Computed values

According to HSE, a W interstitial (Wᵢ) in ordered Sc₀.₁₂₅Al₀.₈₇₅N (space group Cm) (an ordered alloy) has a d_NN(W–N) at q = -2 of 2.10 Å.